{"formula": "HfPtS4", "sg": "P2/m", "case": "-3.6% biaxial strain in the (100) plane", "xc": "HSE06@PBE", "calculated energy gap [eV]": 1.0}
{"formula": "Sc2AlN3", "sg": "Imm2", "xc": "DFT (PBEsol)", "calculated energy gap [eV]": 2.3}
{"formula": "LiCa2Co3O6", "sg": "Fmmm", "xc": "PBE+U", "ΔHf [eV/atom]": -2.0}
{"formula": "tetragonal BaTiO3", "sg": "P4mm", "case": "+3.6% shear strain between [110] and [001]", "xc": "rev-vdW-DF2", "remark": "doubtful: the cells may differ in a second way, such as a distortion that only some of them made, so their differences needn't come from the stated change", "strain energy [meV atom⁻¹]": 3.113, "τ [GPa]": 3.369}
{"formula": "Hf3Pt", "sg": "P6_3/mmc", "xc": "DFT (PBEsol)", "atomic volume [A^3/atom]": 19}
{"formula": "Nb2S3Se", "case": "2D sheet, in the Mo2S3Se lattice", "xc": "DFT (PBEsol)", "DOS within ~0.2 eV of EF [states/eV per atom]": 0.871}
{"formula": "NbTe2", "sg": "R3m", "case": "in the MoTe2 lattice", "xc": "r²SCAN+rVV10", "DOS within ~0.2 eV of EF [states/eV per atom]": 0.977, "average band velocity magnitude at EF [10⁵ m/s]": 2.341}
{"formula": "Tb5Mn15B4", "sg": "P4/mmm", "xc": "DFT (PBE)", "cell length a [Å]": 4.134, "cell length c [Å]": 20.43}